We ran r2SCAN meta-GGA on Mg2Cu3Si [R-3m] (remark: metallic, and in good metals electrons carry most of the heat) and found that its Pugh's ductility index (B/G) is 1.51, its longitudinal sound velocity vL is 6.28 km s⁻¹, its transverse elastic wave velocity vt is 3.72 km s⁻¹, its mean acoustic wave velocity is 4.12 km s⁻¹, its Debye temperature (ΘD) is 510 K and its minimum lattice thermal conductivity is 1.3 W/(m·K). When Na3Y2CrO6 [C2/m, monoclinic] is calculated with r2SCAN+U shifted to the HSE06 gap, the refractive index n (λ → ∞) is 1.83, the electronic part of the relative permittivity (εel) is 3.34, the n at 589 nm is 1.86, the zero-frequency electronic birefringence Δn(0) is 0.098, the Δn at 589 nm is 0.106 and the Vd is 40. When LaNi4Al8 [I4/mmm] is calculated with r2SCAN meta-GGA, the interband ε2 at 0.5 eV is 67, the interband ε2 at 0.75 eV is 43, the interband ε2 at 1 eV is 35, the interband ε2 at 1.25 eV is 29, the interband ε2 at 1.5 eV is 23 and the interband ε2 at 2 eV is 17. When BiFe2SnO6 [P1, triclinic] is calculated with r2SCAN+U, the K0 is 150 GPa.